Calculated properties

Compound & System & Method & Minimum N-Ir internuclear distance [Å] & net Bader charge of the N solute atom [e] & Segregation-induced normal expansion of the grain boundary, relative to the undecorated boundary [Å] \\
\hline
N-doped Σ3 (111)[1-10] coherent twin grain boundary of fcc Ir & interstitial site, solute coverage 3.12 atoms/nm² & r2SCAN & 1.90 & -0.93 & 0.19 \\